{"formula": "BiMgBaH", "sg": "P3m1, no. 156", "xc": "r2SCAN-L", "hole mass (harmonic mean over directions) [m_e]": 0.367}
{"formula": "GaIrRuV", "sg": "F-43m, no. 216", "xc": "PBEsol", "bulk modulus [GPa]": 262}
{"formula": "MoHfS3Te", "sg": "P3m1, no. 156", "case": "on the lattice of TiMoS3Te", "xc": "PBEsol", "density of states within about 0.2 eV of the Fermi level [states/eV per atom]": 0.287}
{"formula": "Ga2AlP2Bi", "sg": "I-4m2, no. 119", "xc": "PBEsol", "bulk modulus [GPa]": 66}
{"formula": "Hg3Cd3Se2TeS3", "sg": "Cm, no. 8", "xc": "LDA", "remark": "doubtful: it includes the strain energy of another functional's geometry", "energy of mixing from Cd3Hg3Se2Te4 and Cd3Hg3Se2S4 in the Cm structure [meV/atom]": 16.04}
{"formula": "AcAgPH", "sg": "P4/nmm, no. 129", "xc": "r2SCAN", "volume [Å³ per atom]": 19.1}
{"formula": "VFeCoSn", "sg": "F-43m", "xc": "r2SCAN", "remark": "doubtful", "lowest optical phonon at the zone centre (negative if imaginary) [cm⁻¹]": 165.6}
{"formula": "Na3Rb2CsSb2", "sg": "R-3m, no. 166", "xc": "vdW-DF3-opt2", "formation energy [eV per atom]": -0.42}
{"formula": "AuInSSe", "sg": "I212121", "xc": "r2SCAN", "remark": "doubtful: this method may have relaxed the cell to another structure than the given one", "hole mass (harmonic mean over directions) [m_e]": 1.409, "shear modulus (Hill average) [GPa]": 12.71, "Young's modulus (Hill average) [GPa]": 34.58}
{"formula": "Al2Cu2SO3", "sg": "Pm, no. 6", "xc": "LDA+U", "remark": "doubtful: it includes the strain energy of another functional's geometry", "energy of mixing from CuAlO2 and CuAlS2 in the R-3m structure [meV/atom]": 148.1}
{"formula": "LuYLi6Sb4", "sg": "C2/m, no. 12", "xc": "r2SCAN", "formation energy [eV per atom]": -0.95}
{"formula": "AgInTe2", "sg": "I-42d", "case": "at 2 GPa", "xc": "PET-MAD-S 1.6 (machine-learned potential)", "lowest optical phonon at the zone centre (negative if imaginary) [cm⁻¹]": 12.71}
{"formula": "Al4CdAs4S", "sg": "R3m, no. 160", "case": "+1.5% biaxial strain in the (0001) plane", "xc": "r2SCAN0", "calculated band gap [eV]": 3.25}
{"formula": "ZnMgTe2", "sg": "P-4m2, no. 115", "case": "-2.4% uniaxial strain along [001]", "xc": "HSE06", "calculated band gap [eV]": 2.42}
{"formula": "Lu2C3N6", "sg": "R32", "case": "+0.75% biaxial strain in the (10-10) plane", "xc": "r2SCAN", "static dielectric constant": 8.6}
{"formula": "InLaSe2", "sg": "R3m, no. 160", "xc": "LDA", "hole mass (harmonic mean over directions) [m_e]": 0.291}